DFT results

Crystal & Space group & Case & Functional & Remark & Result \\
\hline
W$_3$Ag & P2/m & neutral Vac$_\text{Ag}$, 24-atom host supercell & PBEsol & - & mean density of states in a window of roughly ±0.4 eV centred on E$_F$ 0.691 states/eV per atom \\
2H-WSSe & - & 2D form, 2-layer-thick film & PBE+D3(BJ) & doubtful & EA 3.3 eV \\
Hf$_3$SSe$_2$Te$_3$ & - & neutral Se$_\text{Te}$ (site 3 of 3) in a sheet, 27 atoms per supercell, pure elements as reference & PBEsol & doubtful: it includes the strain energy of another functional's geometry & energy of formation -0.7 eV \\
InGaSe$_2$(110) surface & P4/mmm & 11.5 Å thick & PBE & - & mean NN distance 2.805 Å; distance between the top and bottom atomic planes of the slab 9.102 Å; minimum interatomic distance 2.678 Å \\
Zn4TeSe2S & P-42m & - & PW91 & doubtful: it includes the strain energy of another functional's geometry & energy relative to the composition-weighted average of Zn$_4$Se$_3$S and Zn$_4$Te$_3$S in their P$\bar{4}$3m forms 13.31 meV atom⁻¹ \\
MgZnSiO4 & Imma & - & MACE-MPA-0 (machine-learned potential) & - & bulk modulus B$_0$ 168 GPa \\
KCl (muriate of potash) & - & (110) thin film, ~9 Å thick & PBE & - & ionization potential 5.8 eV \\
vacancy-ordered double perovskite cesium hexaiodotellurate(IV) & - & (111) surface, 20.1 Å thick & LDA & - & EA 4.6 eV \\
Fe$_2$CoNi(110) surface & P4/mmm & 6.0 Å thick & LDA & - & electron work function 5.3 eV \\
LaYPd$_5$Zn$_5$ & P3m1 & In$_\text{Zn}$ (site 3 of 3), site fraction 1/15 & r2SCAN & - & mean density of states in a window of roughly ±0.4 eV centred on E$_F$ 0.410 states/eV per atom \\
L12 Fe3Pt & Pm-3m & neutral Fe vacancy (site 1 of 2), 32-atom cell & PBEsol & - & mean density of states in a window of roughly ±0.4 eV centred on E$_F$ 1.132 states/eV per atom; spin polarisation near the Fermi level -34.72 %; total spin magnetic moment of the cell 63.52 μ_B; maximum local spin moment 2.678 μ_B \\
Sn$_2$S$_3$Te & Ima2 & Bi$_\text{Sn}$ (next to 4 S and 2 Te), 12.5% Bi-doped & LAK & - & mean density of states in a window of roughly ±0.4 eV centred on E$_F$ 0.162 states/eV per atom \\
chalcopyrite BeSiN2 & I-42d & (110) surface, 10.1 Å film & RPBE & doubtful: it includes the strain energy of another functional's geometry & surface energy 2.2 J m-2 \\
alpha-quartz GeO2 & P3221 & Bi substituting for Ge, 16.7% Bi & PBEsol & - & lattice parameter a 4.982 Å; lattice parameter c 6.044 Å; average distance from the dopant site to its 4 nearest neighbors 2.139 Å; change in average atomic volume 6.602 % \\
CuPt-ordered GaAlAs$_2$ & - & Mg$_\text{Al}$, site fraction 1/7 & r2SCAN & - & theoretical largest eigenvalue gap in the neighborhood of the Fermi level 1.265 eV; theoretical HOMO-LUMO gap 0.000 eV \\
Cu$_2$ScAlO$_4$ & P2/m & neutral O$_\text{i}$, 32-atom host supercell & PBEsol & - & total spin magnetic moment of the cell 2 μ_B; maximum local spin moment 0.386 μ_B \\